DFT results

crystal	symmetry	method	remark	thermoelectric power of the undoped crystal at 300 K [μV/K]	thermoelectric power of the undoped crystal at 600 K [μV/K]	thermoelectric power of the undoped crystal at 900 K [μV/K]
Ba4OSn2	P21/m	r²SCAN + SOC	The undoped crystal's own electrons and holes change the coefficient by 10 μV/K or more up to 10²⁰ per cm³ at 300 K, up to 10²⁰ at 600 K and up to 10²⁰ at 900 K, and the second set's often at heavier doping and lower temperature too. Those values, of which some even have their sign reversed, hang on the overlap, and on giving electrons and holes the same relaxation time. r2SCAN can close a real gap. HSE06 gives these bands no gap	-17	-20	-22